A surface Cu atom (bonded to 9 Cu, and to O of the adsorbate; 0.1 Å above the adsorbate-free surface's top heavy atom; one of 2 alike) beside intact adsorbed HCHO on bare Cu(111) surface (coverage 1.14 per nm²) was studied in r2SCAN+rVV10, where its shortest bond length Cu-Cu equals 2.49 Å, its longest bond length Cu-Cu equals 2.65 Å and its bond length Cu-O (to the adsorbate) equals 2.05 Å.

the gas-phase reaction SiClF3 → SiF3 + Cl was studied in optB88-vdW//PBE0-D3(BJ), where its reaction enthalpy at 298 K equals 464.8 kJ/mol.

The hydrogen–scandium complex (H_{i}–Sc_{Hf}) in monoclinic HfO2 (P21/c) (net spin 1 μB at charge -1 and 0 μB at charge -2) was studied in HSE06 (remark: one charge is never the lowest (negative U); the pair isn't bound at some charges; such energies were too low in their lab check), where its vertical photoionization energy (electron release from charge -2) equals 4.47 eV.

Within r2SCAN+rVV10 + spin-orbit coupling, Hf-site Sn in free-standing 1T-HfSe2 single layer (remark: such values missed their lab check) is found to have a transition level above valence band (0/-1) of 0.57 eV, a transition level below conduction band (0/-1) of 0.21 eV, a transition level relative to the vacuum level (0/-1) of -5.14 eV, a transition level above valence band (-1/-2) of 0.93 eV, a transition level below conduction band (-1/-2) of -0.15 eV and a transition level relative to the vacuum level (-1/-2) of -4.78 eV.

Within r2SCAN, N on O's site in amorphous In-Ga oxide (In:Ga = 1:5) (at an O site originally bonded to Ga at 1.89 Å, Ga at 1.93 Å, Ga at 2.06 Å, Ga at 2.28 Å) (remark: a learned potential made the glass; not checked against measurements, and a related check on crystals missed; a single hole may be bound too weakly; one site in one model; includes a lasting rearrangement of the glass) is found to have an effective correlation energy U of 0.29 eV.

Within r2SCAN+rVV10, a Cl atom (bonded to 3 Co of the surface; one of 2 alike) of reacted SiCl4 (split into Cl2Si (on Co) and 2 × Cl (on Co)) on bare Co(0001) (coverage 1.19 per nm²) (remark: other products may be lower) is found to have a shortest bond length Cl-Co (to the surface) of 2.31 Å, a longest bond length Cl-Co (to the surface) of 2.34 Å and a height above the adsorbate-free surface's top heavy atom of 1.9 Å.

Manganese incorporated on the lanthanum sublattice in A-type La2O3 (net spin 3 μB at charge +1 and 4 μB at charge 0, in a metastable form at charge +1) was studied in r2SCAN (remark: one charge is never the lowest (negative U); may be a broken-symmetry spin state; such energies were too low in their lab check), where its vertical emission energy if radiative (electron capture at charge +1) equals 1.50 eV.

An oxygen divacancy (V_{O}–V_{O}) in sapphire (Al2O3) (charge -1, spin 1/2, about Ci symmetry, nucleus: Al with 5 O at 1.88 to 2.01 Å, 2.82 Å from the atom with the most spin, mean of 2 alike) was studied in r2SCAN on HSE06 geometries (remark: the isotropic part lacks core polarization), where its isotropic ²⁷Al hyperfine coupling a equals 453 MHz and its axial ²⁷Al hyperfine coupling b (A∥ = a + 2b) equals 14.9 MHz.